Simulation summary

| Formula | Symmetry | Theory | Lowest energy change on exchanging the positions of two dissimilar atoms [eV] |
|---|---|---|---|
| Cu9SbAs2S12 | I-42m | hybrid DFT (HSE06) | 0.01 |
| HoCu₂Si₂ | I4/mmm, No. 139 | DFT (r2SCAN) | 1.56 |